CdI2-type HfS2, without spin polarization; r2SCAN+rVV10; atomic volume: 22.4 A^3/atom